DFT results

When V₂CuO₅ (space group P-1) is calculated with r2SCAN+U, the volumetric mass density is 4.46 g cm⁻³ and the energy relative to competing phases is 4 meV/atom.

When YTlS₂ (space group R-3m) is calculated with r2SCAN+rVV10, the net spin moment is 0.00 μ_B/atom.

When Ni₄CuCa₃Sr₃O₁₅ (space group R3) is calculated with r2SCAN (remark: the magnetic order is undecided), the largest atom-resolved magnetic moment is 1.89 Bohr magnetons, the μ_0M_s is 0.00 T and the FM stabilisation energy against the most favourable competing order is -5 meV per magnetic atom.

We ran rev-vdW-DF2 on GaO (space group P-6m2) and found that its volume is 13.4 A^3/atom.

We ran r2SCAN+rVV10 on the (021) surface of Na3Ba2Th3F18 (space group Cm) (remark: may be polar) and found that its γ_surf is 0.64 J m-2.

When Y6Al3O (space group Cmc21) is calculated with r2SCAN, the net spin moment is 0.07 μ_B/atom.

When Cr₃Si₅B (space group Cmcm) is calculated with r2SCAN, the net spin moment is 0.00 μ_B/atom.

We ran r2SCAN on VAl₂₃Te₁₃S₂₃ (space group P1) and found that its volumetric mass density is 3.23 g cm⁻³, its energy relative to competing phases is 24 meV/atom and its cohesive energy is 4.07 eV/atom.